GeSn3 (I-42d)
functional: LDA
energy of formation: 0.03 eV/atom

intermetallic Fe$_{2}$Ni (No. 227)
functional: HSE06
remark: doubtful
energy of formation: 0.20 eV/atom

WMoGeSi3 (P4/mmm)
functional: HSE06
energy of formation: -0.35 eV/atom

BaZrP2O8 (P-3m1)
functional: r²SCAN+D3(BJ)
energy of formation: -3.10 eV/atom